Computed values

Compound, Symmetry, Case, Functional, Remark, Result
corundum (Al₂O₃), -, "F_O–Mg_Al complex, charge -1, spin 1/2, about C1 symmetry, nucleus: F with 1 Al at 1.73 Å and 1 Mg at 1.94 Å, part of the defect, 2.62 Å from the atom with the most spin", DD-PBE0 on HSE06 geometries, this charge is never the stable one, isotropic ¹⁹F hyperfine coupling constant 1758 MHz; axial component b of the fluorine-19 hyperfine interaction (A∥ = a_iso + 2b) 144 MHz; net spin within the atom's Voronoi cell 0.166 electrons
HfSiO4, I41/amd, "F on O's site next to P on Si's site, charge -1, spin 1/2, about C1 symmetry, nucleus: F with 2 Hf at 2.06 to 2.21 Å and 1 O at 2.36 Å, part of the defect, 2.65 Å from the atom with the most spin", PBEsol on HSE06 geometries, this charge is never the stable one; in a test radical the isotropic part was over 25% off the all-electron value, isotropic ¹⁹F hyperfine coupling constant 192 MHz; axial component b of the fluorine-19 hyperfine interaction (A∥ = a_iso + 2b) 17.4 MHz
HfO2, Pca21, "F on O's site next to Sr on Hf's site, charge 0, spin 1/2, on the O site with 3 Hf at a mean 2.10 Å, about C1 symmetry, nucleus: F with 2 Hf at 2.09 to 2.18 Å and 1 Sr at 2.44 Å, part of the defect, 3.4 Å from the atom with the most spin", PBEsol on HSE06 geometries, this charge is never the stable one; the electron may be partly the host's own; in a test radical the isotropic part was over 25% off the all-electron value, isotropic ¹⁹F hyperfine coupling constant -0.08 MHz; axial component b of the fluorine-19 hyperfine interaction (A∥ = a_iso + 2b) 1.00 MHz
4H-SiC, P63mc, "Mg on Si's site next to interstitial F, 4H polytype, charge 0, spin 1/2, on the quasi-cubic site of Si, about Cs symmetry, nucleus: F with 1 C at 1.44 Å and 1 Mg at 1.79 Å, part of the defect, 2.38 Å from the atom with the most spin", HSE, in a test radical the isotropic part was over 25% off the all-electron value, isotropic ¹⁹F hyperfine coupling constant 200 MHz; axial component b of the fluorine-19 hyperfine interaction (A∥ = a_iso + 2b) 28.7 MHz
zircon (ZrSiO₄), -, "F_O–Y_Zr complex, charge +1, spin 1/2, about C1 symmetry, nucleus: F with 1 Si at 1.66 Å, 1 Y at 2.34 Å and 1 Zr at 2.57 Å, part of the defect, 3.02 Å from the atom with the most spin", r2SCAN on HSE06 geometries, in a test radical the isotropic part was over 25% off the all-electron value, isotropic ¹⁹F hyperfine coupling constant -2.43 MHz; axial component b of the fluorine-19 hyperfine interaction (A∥ = a_iso + 2b) 3.44 MHz
cubic Y₂O₃, -, "F_O–N_O complex, charge -1, spin 1/2, about C1 symmetry, nucleus: F with 4 Y at 2.30 to 2.46 Å, part of the defect, 2.32 Å from the atom with the most spin", r2SCAN on HSE06 geometries, this charge is never the stable one; in a test radical the isotropic part was over 25% off the all-electron value, isotropic ¹⁹F hyperfine coupling constant 225 MHz; axial component b of the fluorine-19 hyperfine interaction (A∥ = a_iso + 2b) 31.8 MHz
monoclinic ZrO2, P21/c, "F on O's site next to Nb on Zr's site, charge 0, spin 1, on the O site with 3 Zr at a mean 2.09 Å, about C1 symmetry, nucleus: F with 2 Zr at 2.15 to 2.26 Å and 1 Nb at 2.22 Å, part of the defect, 2.22 Å from the atom with the most spin", DD-PBE0 on HSE06 geometries, -, isotropic ¹⁹F hyperfine coupling constant -0.99 MHz; axial component b of the fluorine-19 hyperfine interaction (A∥ = a_iso + 2b) 10.4 MHz; net spin within the atom's Voronoi cell 0.057 electrons
alpha-quartz GeO2, P3121, "F on O's site next to Hf on Ge's site, charge 0, spin 1/2, about C1 symmetry, nucleus: F with 1 Hf at 1.97 Å, part of the defect, 2.41 Å from the atom with the most spin", PBEsol on HSE06 geometries, this charge is never the stable one; in a test radical the isotropic part was over 25% off the all-electron value, isotropic ¹⁹F hyperfine coupling constant 378 MHz; axial component b of the fluorine-19 hyperfine interaction (A∥ = a_iso + 2b) 156 MHz
diamond-cubic Ge, Fd-3m, "v_Ge–Fᵢ complex, at the measured lattice, charge 0, spin 1/2, about Cs symmetry, nucleus: F with 1 Ge at 1.81 Å, part of the defect, 2.8 Å from the atom with the most spin", PBEsol on HSE06 geometries, sensitive to the k-mesh; in a test radical the isotropic part was over 25% off the all-electron value, isotropic ¹⁹F hyperfine coupling constant 87.0 MHz; axial component b of the fluorine-19 hyperfine interaction (A∥ = a_iso + 2b) 32.3 MHz